Calculated properties

F occupying the oxygen site in amorphous 3:1:2 In-Ga-Zn oxide, E_F = E_CBM, chemical potentials from ½F₂ and ½O₂, O site with bonds of 1.98 Å to Zn, 2.01 Å to Ga, and 2.08 and 2.18 Å to In before substitution by DFT (r2SCAN) (remark: a learned potential made the glass; not checked against measurements; one site in one model; may include the glass's own relaxation) → energy required to form the defect in charge state +1 -0.87 eV